First-principles data

compound & case & functional & remark & free energy of the product complex with respect to the isolated reactants at 25 °C [kJ/mol] \\
\hline
aqueous cleavage of the Si-O bond of Si(OH)3-OB(OH)3⁻ (a cluster model of borosilicate glass) by H3PO4 with H3O⁺ & 3 extra explicit H2O, [preassociated etchant] = 1 M, associative mechanism & PBE0-D3(BJ)/SMD//B3LYP-D4 & this method missed its lab check & -34.9 \\
acid hydrolysis of the Si–N bond in the silicon nitride cluster model Si(NH$_2$)$_3$-NH$_2$ by H$_3$O⁺ in aqueous solution & associative pathway, 4 additional explicit waters, etchant concentration 1 mol/L & LC-ωPBE-D3(BJ)/SMD//B3LYP-D4 & this method missed its lab check & -136.9 \\
hydrolytic Si–O bond scission by water alone in aqueous SiF$_3$-OSn(OH)$_3$ (a molecular model of tin silicate) & microsolvated by 3 additional waters, in pure water, associative channel & LC-ωPBE-D3(BJ)/SMD//B3LYP-D4 & this method missed its lab check; includes the metal's uptake of water; the metal may hold too few waters; forms with a further bridge, which can be much lower, were left out & -33.7 \\
Ta–O bond cleavage in TaO(OH)$_2$-OTaO(OH)$_2$ (a cluster model of Ta$_2$O$_5$) by H$_3$PO$_4$ in aqueous solution & 6 additional explicit waters, etchant concentration 1 mol/L, via initial coordination of the entering group to the metal & ωB97M-V/C-PCM//B3LYP-D4 & this method missed its lab check; includes the metal's uptake of water; the metal may hold too few waters; forms with a further bridge, which can be much lower, were left out & -132.7 \\
Zr–O bond cleavage in Zr(OH)$_3$-OZr(OH)$_3$ (a cluster model of ZrO$_2$) by HF in aqueous solution & 2 additional explicit waters, etchant concentration 1 mol/L, via initial coordination of the entering group to the metal & r²SCAN-D4/SMD//B3LYP-D4 & this method missed its lab check; includes the metal's uptake of water; the metal may hold too few waters; forms with a further bridge, which can be much lower, were left out & -55.8 \\
aqueous cleavage of the Si-Si bond of SiF3-SiH2CH3 (a cluster model of carbon-doped silicon) by water & microsolvated by 3 additional waters, in pure water, associative channel & LC-ωPBE-D3(BJ)/SMD//B3LYP-D4 & this method missed its lab check; a structure keeps a stray imaginary mode & -89.2 \\
the aqueous cleavage of the Sn-O bond of Sn(OH)3-OSn(OH)3 (a cluster model of SnO2) by HF2⁻ & 2 further explicit waters, etchant at 1 mol/L, a path on which the metal first binds the new group & ωB97M-V/SMD//B3LYP-D4 & this method missed its lab check; includes the metal's uptake of water; the metal may hold too few waters; forms with a further bridge, which can be much lower, were left out & -105.8 \\
attack of H$_3$PO$_4$(aq) that breaks the Si–N bond of SiF$_3$-N(SiH$_3$)$_2$ (a cluster representing silicon nitride) & 1 extra explicit H2O, 1 M etchant, associative mechanism & LC-ωPBE-D3(BJ)/SMD//B3LYP-D4 & this method missed its lab check & -22.0 \\
GeH(OH)$_2$-SiH$_3$ + OH⁻ + N(CH$_3$)$_4$⁺ reaction (aqueous, Ge-Si cleavage, SiGe cluster model) & 3 extra explicit H2O, [preassociated etchant] = 1 M, associative mechanism & LC-ωPBE-D3(BJ)/SMD//B3LYP-D4 & this method missed its lab check & -19.2 \\
aqueous cleavage of the Si-H bond of Si-H at a corner of a ten-atom cage cut from silicon and capped with H, as on a (111) face (a cluster model of silicon) by NH2O⁻ & associative pathway, 3 additional explicit waters, etchant concentration 1 mol/L & r²SCAN-D4/SMD//B3LYP-D4 & this method missed its lab check & 2.8 \\
the aqueous cleavage of the Si-O bond of Si(OH)3-OPO(OH)2 (a cluster model of phosphosilicate glass) by H3PO4 & 3 further explicit waters, etchant at 1 mol/L, associative path & ωB97M-V/C-PCM//B3LYP-D4 & this method missed its lab check & -17.8 \\
attack of H$_3$PO$_4$(aq) that breaks the Si–N bond of SiF$_3$-NHSi(NH$_2$)$_3$ (a cluster representing silicon nitride) & associative pathway, 3 additional explicit waters, etchant concentration 1 mol/L & ωB97M-V/SMD//B3LYP-D4 & this method missed its lab check & -56.8 \\
the aqueous cleavage of the Si-Ge bond of Si(GeH3)(OH)2-GeH3 (a cluster model of SiGe) by water & 2 further explicit waters, in pure water, associative path & PBE0-D3(BJ)/SMD//B3LYP-D4 & this method missed its lab check & -66.9 \\
Si–N bond cleavage by water, assisted by acetic acid, in the aqueous phase for the silicon nitride cluster Si(NH$_2$)$_3$–N(SiH$_3$)$_2$ & associative pathway, 3 additional explicit waters, etchant concentration 1 mol/L & r²SCAN-D4/SMD//B3LYP-D4 & this method missed its lab check & -94.3 \\
aqueous-phase scission of the Si-C linkage by NH$_2$O⁻ in the Si(OH)$_2$F-CH$_3$ cluster representing an organosilicate low-κ dielectric & associative pathway, 3 additional explicit waters, etchant concentration 1 mol/L & ωB97M-V/SMD//B3LYP-D4 & this method missed its lab check & -112.5 \\
aqueous cleavage of the Si-As bond of SiH2(OH)-AsH2 (a cluster model of arsenic-doped silicon) by F⁻ with NH4⁺ & 3 extra explicit H2O, [preassociated etchant] = 1 M, associative mechanism & ωB97M-V/C-PCM//B3LYP-D4 & this method missed its lab check & -36.9 \\
the aqueous cleavage of the Si-Si bond of Si(SiH3)3-SiH3 (a cluster model of silicon) by OH⁻ with N(CH3)4⁺ & 3 further explicit waters, etchant at 1 mol/L, its parts already together, associative path & r²SCAN-D4/SMD//B3LYP-D4 & this method missed its lab check & -44.5 \\
Ti–N bond scission by H$_3$PO$_4$(aq) in the TiF$_3$-NH$_2$ cluster model of an oxidized Ti nitride surface & 3 additional explicit waters, etchant concentration 1 mol/L, via initial coordination of the entering group to the metal & PBE0-D3(BJ)/SMD//B3LYP-D4 & this method missed its lab check; includes the metal's uptake of water; the metal may hold too few waters & -132.8 \\
the aqueous cleavage of the Si-Si bond of SiH3-SiH3 (a cluster model of silicon) by F⁻ & 4 further explicit waters, etchant at 1 mol/L, associative path & ωB97M-V/SMD//B3LYP-D4 & this method missed its lab check & -42.6 \\
Y-O bond breaking by H$_2$O$_2$(aq), without O-O scission, in Y$_2$O$_3$ modeled as an YF$_2$(H$_2$O)-OY(OH)$_2$(H$_2$O) cluster & 3 additional explicit waters, etchant concentration 1 mol/L, via initial coordination of the entering group to the metal & ωB97M-V/C-PCM//B3LYP-D4 & this method missed its lab check; includes the metal's uptake of water; the metal may hold too few waters; forms with a further bridge, which can be much lower, were left out & -125.0 \\
hydrolysis of the B-O bond in B(OH)$_2$-OSi(OH)$_3$ (a borosilicate glass cluster model) by water in aqueous solution & microsolvated by 6 additional waters, in pure water, associative channel & ωB97M-V/C-PCM//B3LYP-D4 & this method missed its lab check & 11.9 \\
aqueous cleavage of the Al-O bond of Al(OH)2(H2O)-OSi(OH)3 (a cluster model of a silicate of Al) by oxalic acid & 3 additional explicit waters, etchant concentration 1 mol/L, via initial coordination of the entering group to the metal & r²SCAN-D4/SMD//B3LYP-D4 & this method missed its lab check; includes the metal's uptake of water; the metal may hold too few waters; forms with a further bridge, which can be much lower, were left out & -73.4 \\
Si–Si cleavage through NH$_3$-assisted water attack on SiH(SiH$_3$)(OH)-SiH$_3$ (a molecular model of silicon) in aqueous solution & associative pathway, 3 additional explicit waters, etchant concentration 1 mol/L & ωB97M-V/SMD//B3LYP-D4 & this method missed its lab check & -71.9 \\
aqueous Si–N cleavage of the Si(NHSiH$_3$)(NH$_2$)$_2$-NHSiH$_3$ cluster model of SiN_x with water as the reactant and NH$_3$ as the promoter & associative pathway, 3 additional explicit waters, etchant concentration 1 mol/L & PBE0-D3(BJ)/SMD//B3LYP-D4 & this method missed its lab check & -23.5 \\